* VPt₃S₄Se₄, In at the Pt position (In_Pt) (next to 3 S and 3 Se) in a sheet, 1 out of 9: HISS calculated highest occupied to lowest unoccupied eigenvalue gap 0.585 eV, M_tot per cell 2 μ_B, largest local spin magnetic moment μ_spin 1.274 μ_B
* Ge15Si [Cm], neutral Ge vacancy (site 13 of 15), 64-atom cell: GFN1-xTB (tight binding) calculated highest occupied to lowest unoccupied eigenvalue gap 0.000 eV
* AgCuCdSiS4 [I-4], Sb substituting for S, 1 in 16: DD-r2SCANH calculated highest occupied to lowest unoccupied eigenvalue gap 0.000 eV
* ordered Cd₀.₆₂₅Hg₀.₃₇₅Se₀.₇₅Te₀.₂₅ [P1, triclinic], neutral interstitial Hg (Hgᵢ), simulation box of 32 atoms: PBEsol calculated highest occupied to lowest unoccupied eigenvalue gap 0.000 eV
* ordered Cd₀.₈₇₅Zn₀.₁₂₅Se₀.₆₂₅Te₀.₃₇₅ [Pm, monoclinic], P at the Se position (P_Se) (site 2 of 5), 1 out of 10: HSE06 calculated highest occupied to lowest unoccupied eigenvalue gap 0.000 eV
* In₄N₂PAs [P4̄2m, tetragonal], Si at the P position (Si_P), 1 out of 4: LDA calculated highest occupied to lowest unoccupied eigenvalue gap 0.000 eV
* Pb₇S₄Se₃ [P1, triclinic], neutral vacancy on the S sublattice (V_S) (site 4 of 4), simulation box of 28 atoms: HSE06 calculated highest occupied to lowest unoccupied eigenvalue gap 0.000 eV
* ordered W₀.₅Mo₀.₅S₀.₅Se₁.₅ [P6̄m2, hexagonal], Bi at the Mo position (Bi_Mo), 1 out of 6: TASK calculated highest occupied to lowest unoccupied eigenvalue gap 0.000 eV
* In6GaAlP8 [R3m], neutral Li interstitial, 48-atom cell: LDA calculated highest occupied to lowest unoccupied eigenvalue gap 0.000 eV
* MgSn₇O₈ [I4mm, tetragonal]: HSE06+D3(BJ) calculated highest occupied to lowest unoccupied eigenvalue gap 0.045 eV
* Cd₃Hg₂Zn₂S₇ [R3m, rhombohedral], P at the S position (P_S) (next to 3 Cd and 1 Hg), doped with 3.57% phosphorus: HSE06 (remark: doubtful: a missing or small moment may come from starting with too little spin, or none) calculated highest occupied to lowest unoccupied eigenvalue gap 0.000 eV, M_tot per cell 0.000 μ_B, largest local spin magnetic moment μ_spin 0.000 μ_B
* LaAs₅ [P2₁/m, monoclinic]: r2SCAN calculated highest occupied to lowest unoccupied eigenvalue gap 0.061 eV
* SrMnF5 [C2/c], Br substituting for F (site 1 of 3), 1 in 20: HSE06 (remark: not the ground state) calculated highest occupied to lowest unoccupied eigenvalue gap 2.956 eV, M_tot per cell 16 μ_B, largest local spin magnetic moment μ_spin 3.442 μ_B
* RbKNaSb [F4̄3m, cubic], Sn at the Sb position (Sn_Sb), 1 out of 8: LDA calculated highest occupied to lowest unoccupied eigenvalue gap 0.000 eV
* orthorhombic BaSi₂ [Pnma, orthorhombic], Ti at the Si position (Ti_Si) (site 2 of 3), 1 out of 16: HSE06 calculated highest occupied to lowest unoccupied eigenvalue gap 0.000 eV, M_tot per cell 2 μ_B, largest local spin magnetic moment μ_spin 1.271 μ_B
* scheelite-type BaWO4 [I41/a], Ru substituting for W, 1 in 8: BLYP calculated highest occupied to lowest unoccupied eigenvalue gap 0.670 eV